Calculated properties

a-InZnO (In:Zn = 1:3), In atom (bonded to 5 O at 2.03 to 2.26 Å), defect-free, quenched sample 3
functional: HSE06 on r²SCAN geometries
remark: such values missed their lab check, which had only other elements; a learned potential made the glass
quadrupole coupling C_Q of ¹¹⁵In: -308 MHz

aqueous [TiO(C2H3O2)(H2O)4]⁺, distorted pentagonal bipyramidal, singlet, ligand bound by 2 carboxyl O; ligand, in any protonation state: acetate
functional: ωB97M-V/SMD//B3LYP-D4 with no outer waters
HOMO energy: -11.248 eV
LUMO energy (may be a diffuse state): 0.456 eV
continuum solvation energy: -400.5 kJ/mol
dipole moment (about the center of mass): 16.69 D

amorphous Ga-Zn oxide (Ga:Zn = 2:1), O atom (neighbours Ga at 1.85 Å (which has 4 O), Ga at 1.87 Å (4 O), Ga at 1.88 Å (3 O); 3.3 Å from the defect) at an O vacancy holding one H (charge 0; as H on metal; the missing O was bonded to 3 Ga; nearest metals Ga at 1.7 Å, Ga at 1.7 Å, Ga at 2.0 Å, Ga at 3.3 Å and Zn at 3.4 Å)
functional: HSE06 on r²SCAN geometries
remark: a learned potential made the glass; this form is never the stable one in HSE06
net s spin on the atom (in its PAW sphere): 0.006 electrons
net p spin on the atom (in its PAW sphere): 0.025 electrons

an isolated pair of neutral Li and Al atoms, lowest electronic state found, relative to the separate atoms
functional: scalar-relativistic r²SCAN
remark: not checked against measurements
interaction energy (0.25 Å apart): 641.9 eV
interaction energy (0.3 Å apart): 457.6 eV
interaction energy (0.35 Å apart): 342.3 eV
interaction energy (0.4 Å apart): 259.8 eV
interaction energy (0.45 Å apart): 197.4 eV
interaction energy (0.5 Å apart): 150.3 eV

amorphous SiO2 with 4.1 OH/nm², band of the Si-O stretch of OH bonded to Hf and Si (mixed with the bend of OH bonded to Si; one mode per cell) at the reacting site after the step O-H* + HfCl4 → O-HfCl3* + HCl, 1.5 nm² cell
functional: r²SCAN+rVV10
remark: such values missed their lab check in r2SCAN+rVV10; one small patch, and a learned potential made the glass; the product may have lower forms
harmonic wavenumber: 845 cm-1

h-BN [P63/mmc], H on N's site, with the pure elements as reservoirs
functional: r²SCAN+rVV10 with HSE06 band edges
remark: not checked against measurements
formation energy with Fermi level in mid gap: 6.77 eV
most stable charge with Fermi level in mid gap: 0.00 e

Si3Ge (P-4m2) with P on 12.5% of the Ge sites (1.5×10²¹ cm⁻³), ordered alloy, periodic array of neutral dopants, at the undoped r2SCAN lattice, site symmetry -42m
functional: r²SCAN
remark: not checked against measurements
mean nearest-neighbor distance of P: 2.351 Å
displacement of P from the lattice site: 0.00 Å
mean nearest-neighbor distance of the replaced atom in the undoped host: 2.396 Å

wurtzite AlN, complex formed by oxygen replacing nitrogen and silicon replacing aluminum (O_N–Si_Al), in its lowest form at each charge
functional: r²SCAN
remark: the pair may not be bound; not checked against measurements
lowest principal value of the elastic dipole (positive if it expands the crystal) (charge +2, Fermi level at the valence band top): -10.2 eV
middle principal value of the elastic dipole (positive if it expands the crystal) (charge +2, Fermi level at the valence band top): -10.2 eV
highest principal value of the elastic dipole (positive if it expands the crystal) (charge +2, Fermi level at the valence band top): 8.2 eV

He–Ba pair (neutral atoms, isolated), lowest electronic state found, relative to the separate atoms
functional: scalar-relativistic r²SCAN
remark: not checked against measurements
interaction energy (2.4 Å apart): 0.455 eV
interaction energy (2.6 Å apart): 0.334 eV
interaction energy (2.8 Å apart): 0.265 eV
interaction energy (3 Å apart): 0.218 eV
interaction energy (3.25 Å apart): 0.168 eV
interaction energy (3.5 Å apart): 0.124 eV

free-standing ZrO2 slab (parent phase: antipolar orthorhombic Pbca, orientation: (100), cation layers: 6), indexed on a 10.1 × 5.3 × 5.1 Å cell, with 1 × (O added as a peroxide) on each face per 27 Å² cell
functional: r²SCAN+rVV10
remark: the same calculation in HSE06 missed its lab check; the k-mesh can miss a band edge
ionisation energy (from the bulk band edge, mean of both faces): 7.81 eV

Ag3Pt [Pm-3m]
functional: RPBE + Boltzmann transport with electron-phonon scattering
remark: the same calculation in r2SCAN missed its lab check on Hall coefficients for a constant mean free path
ordinary weak-field Hall coefficient at 295 K (negative if electron-like): -0.839 ×10⁻¹⁰ m³/C
phonon-limited Hall mobility at 295 K: 27 cm²/(V s)

beta-Ga2O3, antimony replacing gallium (Sb_Ga), octahedral Ga site, neutral
functional: HSE
on-site force constant of Sb (softest direction): 13.7 eV/Å²
on-site force constant of Sb (intermediate direction): 16.2 eV/Å²
on-site force constant of Sb (stiffest direction): 19.7 eV/Å²

Cl_O in amorphous In-Ga-Zn-O (In:Ga:Zn = 2:1:1), at an O site originally bonded to Ga at 1.86 Å, Ga at 1.88 Å, Zn at 2.10 Å, In at 2.14 Å
functional: HISS
remark: a learned potential made the glass; not checked against measurements; one site in one model
transition level below conduction band (+1/-1): -1.13 eV

amorphous tin zinc oxide with Sn:Zn = 2:1
functional: r²SCAN
remark: a learned potential made the glass; not checked against measurements
share of Zn atoms with coordination number 3: 3 %
share of Zn atoms with coordination number 4: 56 %
share of Zn atoms with coordination number 5: 39 %
share of Zn atoms with coordination number 6: 3 %

C2H6 adsorbed on bare Rh(111), coverage 1.01 per nm², intact
functional: r²SCAN+rVV10
net Bader charge on the adsorbate: 0.00 e
work function change on adsorption: -0.44 eV

adsorbate-free W (110) facet, C atom (in C8H10O2Ru; bonded to 3 C and Ru; one of 2 alike) of reacted tricarbonyl(2,3-dimethylbutadiene)ruthenium (split into C8H10O2Ru (on W) and CO (on W)), coverage 0.88 per nm²
functional: PBEsol ΔSCF on r²SCAN+rVV10 geometries
remark: not checked against measurements; other products may be lower; a charge-transfer final state, so the main line may lie higher
core-level C 1s binding-energy shift (relative to C bonded to 3 C and Ru in gaseous Ru(dmbd)(CO)3, after adding the adsorbate-free surface's work function): -1.34 eV

bare TiN(100), reaction [C4H10O3P]* + Mo(cht)(CO)3 → [C4H10O3P]Mo(cht)(CO)2* + CO (Mo(cht)(CO)3 = tricarbonyl(cycloheptatriene)molybdenum) at a full inhibitor layer of butylphosphonic acid (bound by BuPO3H2 → PC4H10O3* + ½ H2; 5.6 per nm²), less one molecule per cell,, 1.78 nm² cell
functional: optB88-vdW//r²SCAN+rVV10
remark: not checked against measurements; a spectator ligand has slipped on or left its metal
reaction energy (from the separated reactants to the adsorbed products): 2.44 eV
reaction energy (from the separated reactants to the separated products): 2.50 eV

reaction GeF3I(g) + e⁻ → GeF3⁺(g) + I(g) + 2e⁻
functional: r²SCAN-D4//ωB97X-D3(BJ)
remark: not checked against measurements
thermochemical threshold energy at 0 K: 12.89 eV

bare TiC(100), MoO2Cl2 adsorbed, 1.21 nm² cell, gas at 10 Pa
functional: transition-state theory on rev-vdW-DF2//r²SCAN+rVV10
remark: not checked against measurements
log10 of the equilibrium fractional coverage by the intact molecule, ignoring reactions (250 °C): 0.0

amorphous 3:1:1 indium-gallium-zinc oxide, O atom (bonded to 4 In; 2.63 Å from the defect) at an O vacancy holding one H (charge +1; as H on metal; the missing O was bonded to 3 In; nearest metals In at 2.1 Å, In at 2.1 Å, In at 2.1 Å, Ga at 3.5 Å and In at 3.8 Å)
functional: LAK on r²SCAN geometries
remark: such values missed their lab check; a learned potential made the glass
quadrupole coupling C_Q of ¹⁷O: -3.18 MHz

interstitial F in a stack of amorphous HfO2 between Pt(111) electrodes, 1.9 Å from the electrode's outer plane at interface 1, 9.9×10¹³ per cm²
functional: LAK
remark: one site in one model; only metastable here; run without spin
number of Bader electrons that the electrode gains from the defect: -0.52
Bader charge of the F atom: -0.80 e

diamond cubic Si [Fd-3m], complex formed by iron at an interstitial site and hydrogen at an interstitial site (Fe_i–H_i), net spin 2 μB at charge +1 and 3 μB at charge 0, in a metastable form at charge 0
functional: r²SCAN
remark: from an extrapolated curve; such values missed their lab check
relaxation energy (charge 0, from the geometry of charge +1): 0.22 eV

gaseous GaMe2(OSiH3), name: dimethyl(siloxo)gallium
functional: r²SCAN-D4//ωB97X-D3(BJ)
remark: not checked against measurements
vertical ionization energy: 9.33 eV
adiabatic ionization energy: 8.88 eV
adiabatic electron affinity: 0.40 eV
anion vertical detachment energy: 1.40 eV

Ru_5/WC(0001)-W (clean surface, W-terminated), lowest flat-lying form
functional: r²SCAN+rVV10
shortest Ru-Ru distance within the cluster: 2.61 Å
shortest distance to a surface W atom: 2.48 Å
net Bader charge on the cluster: -2.24 e
net Hirshfeld spin moment on the cluster: 0.0 μB
adhesion energy against the free cluster frozen in this shape (positive if bound): 20.19 eV

In2O3 (cubic, Ia-3) with 6.25% Si occupancy of the In sublattice (1.9×10²¹ cm⁻³), periodic array of neutral dopants, site beside 6 O, at the undoped r2SCAN lattice, site symmetry -3, no spin-orbit coupling
functional: TASK on r²SCAN geometries
remark: the same calculation in HSE06 missed its lab check; another form is close in energy, and other methods may prefer it
calculated change in the band gap on doping (between the host-like band edges): -0.183 eV

HF surface species on a NiSi2(111) slab with silicon termination
functional: optB88-vdW//rev-vdW-DF2
remark: the same calculation in rev-vdW-DF2 missed its lab check
adsorption energy (negative if bound): -0.21 eV

zb-AlN:Dy with Dy on 16.7% of cation sites, stress-free, one quasi-random Al40Dy8N48 cell
functional: r²SCAN+rVV10
volume per cation site: 22.92 Å³

Pt [Fm-3m]
functional: RPBE on rescaled PBEsol geometries
remark: not checked against measurements
bulk ballistic conductance per area at 300 K (along [011]): 2.01 ×10¹⁵ S/m²

ScAl3 [Pm-3m], silicon replacing scandium (Si_Sc)
functional: optB86b-vdW on r²SCAN geometries
remark: not checked against measurements
solution energy (against bulk Si and bulk Sc): 3.28 eV

Ge dangling bond backed by two O and one Ge near the GeO2/Ge(001) interface (model 2), 1.2 Å into the amorphous GeO2 from interface 1
functional: HSE
remark: one site in one model; a metastable level; this method missed its lab check
transition level above valence band of Ge (+1/0): 0.62 eV
transition level below conduction band of Ge (+1/0): 0.05 eV
transition level above valence band of amorphous GeO2 (+1/0): 3.86 eV
transition level below conduction band of amorphous GeO2 (+1/0): 1.33 eV
transition level above valence band of Ge (0/-1): 0.38 eV
transition level below conduction band of Ge (0/-1): 0.28 eV

wurtzite-structure AlN containing 12.5 at.% zinc and 12.5 at.% zirconium relative to total cations, stress-free, one quasi-random Al36Zn6Zr6N48 cell
functional: r²SCAN+rVV10
mean Born effective charge of Al (perpendicular to c): 2.62 e
mean Born effective charge of Al (along c): 2.76 e
mean Born effective charge of Zr (perpendicular to c): 3.87 e
mean Born effective charge of Zr (along c): 4.31 e
mean Born effective charge of Zn (perpendicular to c): 1.81 e
mean Born effective charge of Zn (along c): 1.96 e

gas-phase dissociation P(vinyl)2⁺ → P(vinyl) + C2H3⁺
functional: ωB97M-V//ωB97X-D3(BJ)
remark: not checked against measurements
dissociation energy at 0 K: 4.30 eV